With DFT (LDA), we obtain for a thin (110)-oriented layer of CuAl5 (about 9 Å thick ({111} on the underlying cubic axes), with Ga for the outermost Al) a vacuum work function of 4.27 eV.
Calculations on Ba3RhC3N3 in P63/m with optPBE-vdW (remark: doubtful: it includes the strain energy of another functional's geometry) yield a ΔHf of -0.74 eV atom⁻¹.
Calculations on the neutral Fe vacancy (VFe) (site 3 of 4) in Fe7Ni in R-3m (32-atom cell, Fe-rich) with DFT-PBEsol yield an E_f of 1.82 eV.
Calculations on ordered InP0.6As0.4 in R-3m with SevenNet-0 (machine-learned potential) yield an elastic constant C44 of 41.04 GPa, a polycrystalline Poisson's ratio ν (Hill average) of 0.289, an aggregate compressional wave velocity VP of 4.468 km s⁻¹, an aggregate shear-wave velocity VS of 2.435 km s⁻¹ and a θD from elastic constants of 288.2 K.
Calculations on InGaS3 in Cc with PET-OMat-S+D3(BJ) (machine-learned potential) yield an incompressibility of 31 GPa.
Calculations on Te substituting for Ge in thortveitite-type Sc2Ge2O7 in C2/m (1 in 6) with hybrid DFT (HSE06) yield a substitutional energy of 4.25 eV.
With optPBE-vdW, we obtain for Mg5Pt6In in Immm a density of states N(E) averaged over approximately EF ± 0.4 eV of 0.246 states/eV per atom.
With MACE-MPA-0 (machine-learned potential), we obtain for Pb incorporated on the As sublattice (PbAs) in Pd7ZnAs2Te2 in I4/mmm (1 in 4) a substitutional energy of 0.70 eV.
Calculations on the (1 1 0) surface of Fr4TlBr5 in I4 (16.0 Å film) with PET-MAD-S 1.6 (machine-learned potential) yield a surface energy per unit area of 0.14 J/m^2.
Calculations on ordered Sr0.5Ca0.5Pt4B in P-31m with DFT (r2SCAN) yield a unit-cell edge length a of 5.507 Å and a unit-cell parameter c of 7.517 Å.
With hybrid DFT (HSE06), we obtain for the (1 0 0) surface of Cd5OS4 in I-4m2 (6.1 Å film) (remark: doubtful: the cells may differ in a second way, such as a distortion that only some of them made, so their differences needn't come from the stated change) a geometric slab thickness excluding atomic radii of 4.586 Å.
With hybrid DFT (HSE06), we obtain for Ca incorporated on the Sb sublattice (CaSb) in famatinite-type Cu3SbSe4 (1 in 4) a substitutional energy of -1.01 eV.